[scalar-relativistic CCSD(T)] neutral Nb atom interacting with a neutral Bi atom in vacuum, lowest-lying state found, central collision (b = 0), energy in the centre-of-mass frame (remark: not checked against measurements; lacks spin-orbit coupling, which matters here): apsis of the collision at 1 eV = 2.085 Å, apsis of the collision at 3 eV = 2.000 Å, apsis of the collision at 10 eV = 1.816 Å, apsis of the collision at 100 eV = 1.275 Å, apsis of the collision at 300 eV = 1.001 Å